Calculated properties

r²SCAN gives Si4C3Ge (I-42m) (uniaxially strained by -0.5% along [110]) a minimum optical phonon frequency ω_min at the Γ point (imaginary modes negative) of 226.1 cm^-1.
PBEsol gives the Mg-Ru-Pt-Al compound MgRuPtAl (F-43m) a minimum optical phonon frequency ω_min at the Γ point (imaginary modes negative) of 171.3 cm^-1, an electron-phonon coupling constant λ of 0.115 and an electron mean free path (EMFP) at room temperature of 33.04 nm.
r²SCAN predicts that ordered Cd0.5Hg0.5Te (R3m) has a minimum optical phonon frequency ω_min at the Γ point (imaginary modes negative) of 17.96 cm^-1.
r²SCAN+D3(BJ)-ATM predicts that Mg2SO (Cmmm) has a minimum optical phonon frequency ω_min at the Γ point (imaginary modes negative) of 58.90 cm^-1, a relative permittivity ε_r (electronic contribution, averaged over directions) of 3.423 and a mean long-wavelength refractive index of 1.850.